DFT results

Sc on Hf's site next to Ta on Hf's site in HfO2 (space group Pca21) was studied in HSE, where its metastable (-3/-2) triple acceptor level above the valence band equals 5.48 eV and its metastable (-3/-2) triple acceptor level below the conduction band equals 0.61 eV.